flake-C10 adsorbed on Rh(111) (flake-C10: two fused rings of six bare carbon atoms) was studied in rev-vdW-DF2, where its shortest C-Rh distance (adsorbate C, surface Rh) equals 1.97 angstrom and its longest carbon-carbon bond length in the adsorbate equals 1.52 angstrom.